Simulation summary

PtTaTe5 (space group Cmcm, #63), 2D slab, 1 layer by r2SCAN+D3(BJ) → energy of cleavage 0.4 J/m^2
SnGeBi4Te8 (space group P2/m), sheet, 1 layer by r2SCAN+rVV10 → energy of cleavage 0.3 J/m^2
Sn2ZnO3 (space group Pmn21), sheet, 1 layer by LDA → energy of cleavage 0.1 J/m^2
silicon phosphide (space group R-3m, #166), 2D slab, 3 layers by r2SCAN+D3(BJ) → energy of cleavage 0.3 J/m^2
H2P2ZrO6 (space group P-3, #147), 2D slab, 1 layer by rVV10 → energy of cleavage 0.3 J/m^2
NaH3O2 (space group Pbca), sheet, 2 layers by rVV10 → energy of cleavage 0.4 J/m^2
HfP2O6F2 (space group P-3m1, #164), 2D slab, 1 layer by SevenNet-l3i5+D3(BJ) (machine-learned potential) → energy of cleavage 0.3 J/m^2
Bi3Sb3S4Te5 (space group P1, #1), 2D slab, 2 layers by rVV10 → energy of cleavage 0.4 J/m^2
Zr2HfS6 (space group P-31m, #162), 2D slab, 2 layers by HSE06+D3 → energy of cleavage 0.3 J/m^2
PH4Br (space group P4/nmm), sheet, 1 layer by MACE-MPA-0+D3(BJ) (machine-learned potential) → energy of cleavage 0.7 J/m^2
HfCu2Se3 (space group P21/m, #11), 2D slab, 1 layer by rVV10 → energy of cleavage 0.4 J/m^2
SnTaHfSe6 (space group Cm, #8), 2D slab, 2 layers by r2SCAN+D3(BJ) → energy of cleavage 0.4 J/m^2
BiTe2Br4 (space group P-1, #2), 2D slab, 2 layers by r2SCAN+rVV10 → energy of cleavage 0.3 J/m^2
aluminum chloride (space group R-3, #148), 2D slab, 3 layers by HSE06+D3 → energy of cleavage 0.1 J/m^2
2H-tin disulfide (space group P-3m1, #164), 2D slab, 5 layers by r2SCAN+rVV10 → energy of cleavage 0.3 J/m^2
kaolinite H4Al2Si2O9, 2D slab, 1 layer by r2SCAN+D3(BJ) → energy of cleavage 0.6 J/m^2